Simulation summary

- ordered Ga₀.₅Al₀.₅P(112̄0) surface (space group No. 160), slab thickness = 3.9 Å: PBE (remark: doubtful: it includes the strain energy of another functional's geometry) surface energy 0.69 J/m2
- ZnLi₂SiGeO₆ (space group No. 3): MACE-MPA-0 (machine-learned potential) energy of formation -2.20 eV/atom